Computed values

Compound, Case, Functional, Remark, "Et − Ev (+3/+1), a-InGaZnO₄ [eV]"
V_O + H near the interface of a-Al₂O₃ on a-InGaZnO₄, 1.2 Å into the a-Al₂O₃ from interface 1, HISS, one site in one model; one charge is only metastable; the glass itself may hold the carrier; the passivant doesn't stay bonded at the defect; includes a wider rearrangement of the stack; the same calculation in HSE06 missed its lab check, 3.73